DFT results

At the r²SCAN+D3(BJ) level, orthorhombic Ti5In6 in Immm, orthorhombic shows a density of states within about 0.4 eV of the Fermi energy of 0.728 states/eV per atom.